DFT results

* WFeB(210) slab (space group Pnma): DFT-r2SCAN *COOH adsorption energy ΔE from r2SCAN -1.75 eV, *HCOO adsorption energy ΔE from r2SCAN -2.62 eV, E_ads(COOH) − E_ads(HCOO) (r2SCAN) 0.865 eV